Calculated properties

crystal; space group; functional; energy of mixing from ZnSe and ZnS in the F-43m structure [meV/atom]
ordered ZnSe₀.₂₅S₀.₇₅; P-43m; Stillinger-Weber (force field); 11.78